r2SCAN+rVV10 predicts that La4P2Sb (Cmcm) has a DOS at the Fermi level (SOC included) of 0.62 per eV per atom.
r2SCAN+rVV10 gives LiAg2IrCl8 (P2/m) a DOS at the Fermi level (SOC included) of 0.50 per eV per atom.